Compound  Symmetry  Functional  Mean distance from the Cs site to its 5 nearest neighbours [Å]
CsH2PO3S  Cm, no. 8  HSE06  3.314